Calculated properties

Within r2SCAN meta-GGA, Cu4Pt3Ti4 in No. 71 is found to have a ρλ product along the least favorable axis of 161 ×10⁻¹⁶ Ω m².